- In2Ag2STe3 (C2): PET-OMat-S (machine-learned potential) VRH shear modulus G 13.57 GPa, VRH-averaged elastic modulus E 36.42 GPa, polycrystalline Poisson's ratio ν (Hill average) 0.342, longitudinal acoustic velocity (polycrystalline average) 3.196 km s⁻¹, transverse sound velocity v_t of the polycrystalline aggregate 1.566 km s⁻¹, Debye temperature Θ_D from the average sound velocity 164.5 K
- pyrite-type SnN2(001) surface, 5.1 Å thick film: HSE12s electron affinity χ 3.49 eV
- InZn2Au2 (P4/mbm), neutral In on the Zn site (In_{Zn}), pure-element reservoirs, 30-atom supercell: DFT-HSE06 (remark: doubtful: it includes the strain energy of another functional's geometry) defect formation enthalpy ΔH_f 0.44 eV
- Na2ThP2 (P-3m1), (10-11) surface, 10.1 Å film: r²SCAN-L electron affinity χ 1.95 eV
- Ga2CuPdCa(100) surface (I-4m2), 6.4 Å thick film: DFT (LDA) WF 3.96 eV
- Au3Y2Ca2(10-11) surface (R-3m), 8.5 Å thick film: DFT-PBEsol density of states N(E) averaged over approximately E_F ± 0.2 eV 0.737 states/eV per atom
- Lu4CS3 (Cmmm): PET-OMAD-S (machine-learned potential) average volume per atom 17.9 Å^3/atom
- Ag2RbPS2Se2 (C2), Zn on the Ag site (Zn_{Ag}), 1/8 substitution: MACE-MPA-0 (machine-learned potential) ΔE_sub -0.54 eV
- SnAg2PdMg4 (R-3m), neutral Sn on the Mg site (Sn_{Mg}) (14-fold site), simulation box of 32 atoms: DFT-r2SCAN density of states N(E) averaged over approximately E_F ± 0.4 eV 0.271 states/eV per atom
- Cu5Pt2Ge(100) surface (Pbam), 5.2 Å thick film: DFT-r2SCAN WF 4.62 eV
- Ni2PtPdCs4H12 (C2/m): DFT-r2SCAN mean nearest-neighbour (NN) distance of palladium for a coordination number of 6 1.847 Å, mean nearest-neighbour (NN) distance of platinum for a coordination number of 6 1.779 Å
- Y2BaS3 (P-3m1), Ta on the Y site (Ta_{Y}), 1/8 substitution: DFT-HSE06 density of states N(E) averaged over approximately E_F ± 0.4 eV 0.317 states/eV per atom
- RbSe (P31m), Te on the Se site (Te_{Se}) (site 2 of 2), 1/18 substitution: mTASK computed largest gap near E_F 2.241 eV, computed E_gap (HOMO-LUMO) 2.241 eV
- HgRb2O2(110) surface (I4/mmm), 8.7 Å thick film: DFT-PBEsol computed smallest direct gap 2.207 eV
- tetragonal zircon BiVO4 (I41/amd), Ru substituting for Bi, 1 in 6: DFT-r2SCAN total spin moment per cell 5 μ_B, maximum atom-resolved spin moment 3.695 μ_B
- CoIrW2 (P4/mmm): DFT-HSE06 density of states N(E) averaged over approximately E_F ± 0.4 eV 0.368 states/eV per atom
- PtScMg(10-10) surface (P-62m), 18.4 Å thick film: r²SCAN+SOC density of states N(E) averaged over approximately E_F ± 0.2 eV 0.686 states/eV per atom
- ScHfRhCo (F-43m), Ir substituting for Rh, 1 in 8: PBEsol+DMFT highest long-lived on-site d-electron moment in the paramagnetic (PM) phase 0.515 μ_B, largest unscreened (instantaneous) d-shell local moment 1.494 μ_B
- Al2Ni5Ge (C2/m), Si on the Ge site (Si_{Ge}), 1/4 substitution: DFT-r2SCAN length of lattice vector a 5.242 Å, b 5.243 Å, cell length c 7.108 Å, average distance from the dopant site to its 12 nearest neighbors 2.506 Å, change in average atomic volume -0.692 %
- VMg5O6(010) surface (C2/m), 4.5 Å thick film: LDA+U+SOC computed energy band gap 0.00 eV
- Sb2Se2Te (R3m), Br substituting for Te, 1 in 7: r²SCAN+D3(BJ) ΔE_sub -0.13 eV
- Cr3Ti2TaP3 (Amm2): DFT-r2SCAN average volume per atom 12.8 Å^3/atom
- SrWO4 (P2/c), (010) surface, 5.8 Å film: DFT-HSE06 computed energy band gap 6.28 eV
- Rh2SrAs2(001) surface (P21/c), 16.7 Å thick film: r²SCAN+SOC (remark: doubtful: it includes the strain energy of another functional's geometry) specific surface energy 0.94 J m-2